Calculated properties

[MS-PBEl] Cu7Ni5 (space group #156) (remark: doubtful: it includes the strain energy of another functional's geometry): heat of formation = 0.03 eV atom⁻¹
[r2SCAN] CsCo2S2 (space group I4/mmm), (100) surface, 5.6 Å film: magnetic moment = 0.58 μB/atom